With r²SCAN+rVV10, we obtain for Sr₃Ir₂O₉ (#166) a maximum on-site magnetic moment of 0.92 μB, a magnetization of 0.00 T and an energy of the lowest non-ferromagnetic order relative to the ferromagnetic state of -162 meV per magnetic atom.
Calculations on PbCl2-type CaCl₂ with r²SCAN+rVV10 yield a calculated density of 2.72 g/cc, a ΔE vs. competing phases of 33 meV atom⁻¹ and an energy of cohesion of 4.39 eV/atom. Experimentally, CaCl2 (Pnnm) has a cohesive energy of 1217.4 kJ/mol (298.15 K, enthalpy of atomisation at 298 K). Experimentally, CaCl2 (hydrophilite, Pnnm) has a density of 2.15 g/cm³.